Within r²SCAN, of the electrons alone, at long wavelengths, RhSbS [P213] is found to have a RI of 4.208 and a birefringence δ of 0.000.
Within r²SCAN, of the electrons alone, at long wavelengths, the potassium samarium hafnium oxide KSmHf2O6 [Pmn21, No. 31] is found to have a RI of 2.054 and a birefringence δ of 0.023.
Within r²SCAN, of the electrons alone, at long wavelengths, NaAlSiS4 [I-4] is found to have a RI of 1.912 and a birefringence δ of 0.261.
the neodymium titanium oxide Nd2Ti3O9 [Pnma, No. 62] was studied in r²SCAN, of the electrons alone, at long wavelengths, where its RI equals 2.382 and its birefringence δ equals 0.101.
Within r²SCAN, of the electrons alone, at long wavelengths, LiAl(SO4)2 [C2/m, No. 12] is found to have a RI of 1.584 and a birefringence δ of 0.029.
Within r²SCAN, of the electrons alone, at long wavelengths, Sm3WO6(BO3) [P63] is found to have a RI of 2.036 and a birefringence δ of 0.023.
Within r²SCAN, of the electrons alone, KAsS2 [Cc, No. 9] is found to have a RI of 2.084.
the lithium magnesium fluoride Li2MgF4 [C2/m, No. 12] was studied in r²SCAN, of the electrons alone, at long wavelengths, where its RI equals 1.350 and its birefringence δ equals 0.012.
the rubidium lutetium fluoride Rb3LuF6 [P21/c, No. 14] was studied in r²SCAN, of the electrons alone, at long wavelengths, where its RI equals 1.418 and its birefringence δ equals 0.005.
LaB5O9 [P21/c, No. 14] was studied in r²SCAN, of the electrons alone, at long wavelengths, where its RI equals 1.730 and its birefringence δ equals 0.030.
La2BiO4Br [P4mm, No. 99] was studied in r²SCAN, of the electrons alone, where its RI equals 2.167 and its birefringence δ equals 0.190.
Nb2BP2O10(PO4) [P1, No. 1] was studied in r²SCAN, of the electrons alone, at long wavelengths, where its RI equals 1.703 and its birefringence δ equals 0.063.
ZnPt(CN)4 [P42/mcm, No. 132] was studied in r²SCAN, of the electrons alone, at long wavelengths, where its RI equals 1.636 and its birefringence δ equals 0.131.
SrRe2O8 [P21/c] was studied in r²SCAN, of the electrons alone, at long wavelengths, where its RI equals 1.616 and its birefringence δ equals 0.017.
LaYO2Se [P3m1, No. 156] was studied in r²SCAN, of the electrons alone, at long wavelengths, where its RI equals 2.270 and its birefringence δ equals 0.024.
Within r²SCAN, of the electrons alone, at long wavelengths, the sodium chloride NaCl is found to have a RI of 1.552 and a birefringence δ of 0.000. As measured, it has a refractive index of 1.544 (halite, cubic, at 589 nm).
the cesium copper cadmium antimonide Cs4Cu3Cd5Sb15 [R3, No. 146] was studied in r²SCAN, of the electrons alone, at long wavelengths, where its RI equals 3.879 and its birefringence δ equals 0.056.
Within r²SCAN, of the electrons alone, at long wavelengths, the aluminum vanadium oxide AlVO4 [I41/a, No. 88] is found to have a RI of 1.888 and a birefringence δ of 0.260.
hexagonal Na3Sb [P63/mmc, No. 194] was studied in r²SCAN, of the electrons alone, at long wavelengths, where its RI equals 2.671 and its birefringence δ equals 0.030.
Within HSE06, of the electrons alone, at long wavelengths, double perovskite Ca3WO6 is found to have a RI of 1.948 and a birefringence δ of 0.033.
Within r²SCAN, of the electrons alone, PbICl [P4/nmm, No. 129] is found to have a RI of 2.570 and a birefringence δ of 0.098.
Within r²SCAN, of the electrons alone, at long wavelengths, the neodymium titanium oxide Nd2Ti2O7 [P21/c, No. 14] is found to have a RI of 2.276 and a birefringence δ of 0.110.
Within r²SCAN, of the electrons alone, at long wavelengths, Na4Al3Si3O12I [P-43n, No. 218] is found to have a RI of 1.533 and a birefringence δ of 0.000.
Na3AsS3 [R3c] was studied in r²SCAN, of the electrons alone, at long wavelengths, where its RI equals 2.054 and its birefringence δ equals 0.130.